Calculated properties

Task: estimate the HSE06+D3(BJ) result for Bi2 S1 Sb2 Se1 Te4 (No. 10) (remark: doubtful: it includes the strain energy of another functional's geometry).
Answer: mixing enthalpy with respect to P2/m BiSbSeTe2 and P2/m BiSbSTe2 4.030 meV atom⁻¹